1. tetragonal Ba3MnTa4O15 (P4/mbm): r²SCAN+U shifted to the HSE06 gap calculated onset above band gap 1.15 eV, onset of direct absorption at 10 per μm 3.42 eV, direct absorption at 589 nm 0.00 per μm, efficiency of an ideal solar cell 0.5 μm thick by direct absorption 3.0 %
2. PbCN2 (Pnma): r²SCAN+rVV10 shifted to the HSE06 gap calculated onset above band gap 0.45 eV, onset of direct absorption at 10 per μm 3.63 eV, direct absorption at 589 nm 0.00 per μm, efficiency of an ideal solar cell 0.5 μm thick by direct absorption 4.0 %
3. monoclinic HgSbI (C2/m): r²SCAN+rVV10 shifted to the HSE06 gap calculated onset above band gap 0.44 eV, onset of direct absorption at 10 per μm 2.07 eV, direct absorption at 589 nm 11 per μm, efficiency of an ideal solar cell 0.5 μm thick by direct absorption 19.5 %
4. orthorhombic Cs2ZnPb (Cmcm): r²SCAN shifted to the HSE06 gap calculated onset above band gap 0.27 eV, onset of direct absorption at 10 per μm 1.42 eV, direct absorption at 589 nm 52 per μm, efficiency of an ideal solar cell 0.5 μm thick by direct absorption 18.7 %
5. C10H10Cl4MnN2 (C2/c): r²SCAN+rVV10 shifted to the HSE06 gap calculated onset above band gap 0.01 eV, onset of direct absorption at 10 per μm 3.60 eV, direct absorption at 589 nm 1.1 per μm, efficiency of an ideal solar cell 0.5 μm thick by direct absorption 14.3 %
6. Li3Pb2USe6 (C2/m): r²SCAN+rVV10 shifted to the HSE06 gap calculated onset above band gap 0.22 eV, onset of direct absorption at 10 per μm 2.39 eV, direct absorption at 589 nm 3.8 per μm, efficiency of an ideal solar cell 0.5 μm thick by direct absorption 24.1 %
7. orthorhombic Ba2AlSbTe5 (Pnma): r²SCAN+rVV10 shifted to the HSE06 gap calculated onset above band gap 0.04 eV, onset of direct absorption at 10 per μm 2.44 eV, direct absorption at 589 nm 1.7 per μm, efficiency of an ideal solar cell 0.5 μm thick by direct absorption 20.6 %
8. rhombohedral AcWN3 (R3c): r²SCAN shifted to the HSE06 gap calculated onset above band gap 0.78 eV, onset of direct absorption at 10 per μm 2.84 eV, direct absorption at 589 nm 0.20 per μm, efficiency of an ideal solar cell 0.5 μm thick by direct absorption 11.6 %
9. monoclinic ZnP4 (P2_1/c): r²SCAN shifted to the HSE06 gap calculated onset above band gap 0.51 eV, onset of direct absorption at 10 per μm 2.37 eV, direct absorption at 589 nm 7.2 per μm, efficiency of an ideal solar cell 0.5 μm thick by direct absorption 15.5 %
10. triclinic Sr2ScWO6 (P-1): r²SCAN+U shifted to the HSE06 gap calculated onset above band gap 1.50 eV, onset of direct absorption at 10 per μm 2.68 eV, direct absorption at 589 nm 0.35 per μm, efficiency of an ideal solar cell 0.5 μm thick by direct absorption 9.1 %
11. monoclinic Na2ZrTeSe2 (C2/m): r²SCAN+rVV10 shifted to the HSE06 gap calculated onset above band gap 0.43 eV, onset of direct absorption at 10 per μm 2.26 eV, direct absorption at 589 nm 1.8 per μm, efficiency of an ideal solar cell 0.5 μm thick by direct absorption 16.1 %
12. monoclinic KSrInAs2 (C2/m): r²SCAN+rVV10 shifted to the HSE06 gap calculated onset above band gap 0.10 eV, onset of direct absorption at 10 per μm 2.26 eV, direct absorption at 589 nm 8.3 per μm, efficiency of an ideal solar cell 0.5 μm thick by direct absorption 23.3 %
13. tetragonal Ag2InBSe4 (I-4): r²SCAN shifted to the HSE06 gap calculated onset above band gap 0.23 eV, onset of direct absorption at 10 per μm 2.71 eV, direct absorption at 589 nm 4.3 per μm, efficiency of an ideal solar cell 0.5 μm thick by direct absorption 24.4 %
14. tetragonal RbPaV2O7 (P4/mmm): r²SCAN shifted to the HSE06 gap calculated onset above band gap 0.32 eV, onset of direct absorption at 10 per μm 2.63 eV, direct absorption at 589 nm 0.00 per μm, efficiency of an ideal solar cell 0.5 μm thick by direct absorption 12.3 %
15. orthorhombic YCuSnS3 (Cmcm): r²SCAN shifted to the HSE06 gap calculated onset above band gap 0.40 eV, onset of direct absorption at 10 per μm 2.94 eV, direct absorption at 589 nm 0.00 per μm, efficiency of an ideal solar cell 0.5 μm thick by direct absorption 10.9 %
16. monoclinic Y5ScN6 (C2/m): r²SCAN shifted to the HSE06 gap calculated onset above band gap 0.51 eV, onset of direct absorption at 10 per μm 1.72 eV, direct absorption at 589 nm 18 per μm, efficiency of an ideal solar cell 0.5 μm thick by direct absorption 18.2 %